First-principles data

PBEsol ΔSCF on r2SCAN+rVV10 geometries gives a C atom (in a molecule with no bond to the surface; bonded to 3 H and C) of intact adsorbed BuOH on trimethylsilylated α-cristobalite SiO2(101) (2.4 OSiMe3/nm², 2.4 OH/nm²) (coverage 0.61 per nm²) (remark: its lab check passed, but had no case like this; one of several forms of this termination) a binding energy Eb of the carbon 1s level with respect to the vacuum level of the surface without adsorbates (calibrated to one measured line) of 289.65 eV. r2SCAN ΔSCF on r2SCAN+rVV10 geometries gives a C atom (bonded to H and 2 C) of intact adsorbed acetylacetone (enol) on fluorinated m-HfO2(001) with 7.6 bridging F/nm² (coverage 0.95 per nm²) (remark: its lab check passed, but had no case like this; one of several forms of this termination; the surface is metastable, as it has a lower form) a binding energy Eb of the carbon 1s level with respect to the vacuum level of the surface without adsorbates (calibrated to one measured line) of 290.77 eV. r2SCAN ΔSCF on r2SCAN+rVV10 geometries gives a C atom (bonded to 3 H and Si; C-Si 1.83 Å; one of 2 alike) of intact adsorbed SiMe3Cl on bare β-Si3N4(10-10) (coverage 0.76 per nm²) (remark: its lab check passed, but had no case like this; at best metastable, as a reacted form is lower) a binding energy Eb of the carbon 1s level with respect to the vacuum level of the surface without adsorbates (calibrated to one measured line) of 290.13 eV.